First-principles data

Compound; System; Method; Remark; Result
a-SiO2 (4.1 OH/nm²); "surface O atom (bonded to H and Si; 0.4 Å below the surface's top heavy atom; one of 4 alike)"; r²SCAN on r²SCAN+rVV10 geometries; "one small patch, and a learned potential made the glass; the surface is metastable, as it has a lower form"; "O Bader charge (ground state) -1.43 e; net Bader charge of the core-ionized oxygen atom, core-hole charge included -0.95 e; range (max − min) of O 1s shifts over like atoms in the initial-state approximation 0.62 eV"
a-HfO2 (6.7 OH/nm²); O atom (bonded to C, and to Hf of the surface) of intact adsorbed tBuCOOH, adsorption density 0.84 nm⁻²; r²SCAN on r²SCAN+rVV10 geometries; "one small patch, and a learned potential made the glass; at best metastable, as a reacted form is lower"; "O Bader charge (ground state) -1.26 e; net Bader charge of the core-ionized oxygen atom, core-hole charge included -0.73 e; increase in the adsorbate's Bader electron population with the core hole (an overestimate of the charge transfer) 0.14"